Simulation summary

Within r²SCAN+SOC, Ag substituting for Mg in MgZrRh (space group P4/nmm) (1 in 18) (remark: doubtful: it includes the strain energy of another functional's geometry) is found to have a ΔE_sub of 0.50 eV.
Within PBEsol, the tetragonal RhPdZnGa (110) surface (space group P4mm) (10.7-Å-thick slab) is found to have a surface energy per unit area of 1.45 J m⁻².
Within r2SCAN, the rhombohedral YScCS (11-20) surface (space group R3m) (8.9-Å-thick slab) is found to have a surface energy per unit area of 1.79 J m⁻².
Within PET-OMat-S (machine-learned potential), Au2In (space group I4/mcm) is found to have an elastic modulus C44 of 18.18 GPa, a Poisson's ratio from the Hill-averaged bulk and shear moduli of 0.366, an isotropic aggregate V_P of 2.874 km/s, a shear sound speed (polycrystalline) of 1.321 km/s and a Debye temperature derived from elastic moduli of 158.8 K.